Computed values

Task: estimate the r²SCAN+rVV10 result for the reaction H* + H* → H2(g) (recombinative desorption) at an adatom and the nearest rest atom (N-H and Al-H) on H-covered AlN(0001)-2×2 with N adatoms (simulation box cross-sectional area: 1.00 nm2).
Answer: zero-point correction to the activation barrier -0.13 eV and zero-point correction to the reaction energy (to the separated products) -0.20 eV

Q: What does rev-vdW-DF2//r²SCAN+rVV10 give for the reaction Mo(C6H6)2 → C12H11Mo* + H* (by C-H scission) on amorphous WO3 with 4.1 OH per nm² (a model of tungsten's native oxide) (1.46 nm² cell) (remark: not checked against measurements; a structure isn't fully relaxed; one patch of a glass that a learned potential made; the path was followed in a higher electronic state)?
A: The reaction energy with the products still adsorbed, referenced to the separated reactants is -0.08 eV.

Task: estimate the ωB97X-D3(BJ) result for gaseous BMe2(NEtMe) (name: (ethylmethylamino)dimethylborane).
Answer: E_ZPE 5.195 eV

Q: What does r²SCAN+rVV10 give for 4H-SiC(0001), with one H on each top Si atom, after adsorbing 6.1 H per nm² (0.98 nm² cell) (remark: a rebuilt layer, which a real surface needn't reach; on the hexagonally stacked one of this polytype's two terraces)?
A: The Bader charge before modification (mean), lifted surface C bonded to 2 added H is -2.89 e and the average Bader atomic charge after the modification, for lifted surface C bonded to 2 of the added H is -0.77 e.

Q: What does HISS give for a pristine Si–O bond near the a-SiO2/a-InGaZnO4 interface (structural model 2) (0.8 Å into the amorphous SiO2 from interface 2, total charge 0, reaction: Si-O + H2 → Si-H + H-O) (remark: one path at one site in one model; an end point may not be fully relaxed; more than one step, with one saddle converged; the path dips below its start; not checked against measurements)?
A: The forward activation energy is 1.86 eV.

Q: What does r²SCAN+rVV10//rev-vdW-DF2 give for the surface reaction Al(CH3)3_ads → Al(CH3)2_ads + CH3_ads on Mo(110) with a F precoverage of 10.7 × 10¹⁴ atoms/cm² (slab area 1.12 × 10⁻¹⁴ cm² per cell) (remark: the same calculation in rev-vdW-DF2 missed its lab check on clean surfaces' barriers; the layer rearranges into a higher form than its reference, and a lower one may exist; the layer has a lower arrangement that the search missed; the saddle has no imaginary mode on a rigid slab)?
A: The barrier height from the adsorbed reactant to the transition state is 0.32 eV.

Q: What does RPBE at r²SCAN's lattice give for the carbon-hydrogen pair (C_{O}–H_{i}) in α-Al2O3 (charge 0, C1 symmetry, local vibrational mode: the 2nd highest of 2, a bend or wag of H across its bond to C)?
A: The ω_harm is 1159 cm-1.

Q: What does r²SCAN+rVV10 give for the reaction InCl3* + CH3CN(g) → InCl3(CH3CN)* at a top In atom (originally bonded to 5 O) on clean bixbyite In2O3(111) (periodic surface cell, 1.78 nm² in area) (remark: not checked against measurements; a state may be metastable; the last uptake includes an O atom's return to its site)?
A: The energy of reaction for ligand uptake is -0.61 eV.